According to WC, a Ge dopant on a Si site in SrCu$_{3}$Si$_{2}$ in No. 194 (1-in-12 replacement) has a DOS near E$_{F}$ (about ±0.4 eV) of 0.371 states/eV per atom. At the rev-vdW-DF2 level, As$_{3}$S$_{2}$ in No. 12 shows a cell volume per atom of 20.3 A^3/atom. According to r2SCAN+D3(BJ), a Ni dopant on a W site in 2H-WSe$_{2}$ (1-in-18 replacement) has a substitutional energy of 3.61 eV. According to DFT (r2SCAN), a (010)-oriented SrLaO$_{4}$ surface in No. 8 (film thickness 4.1 Å) has an electron work function of 4.55 eV.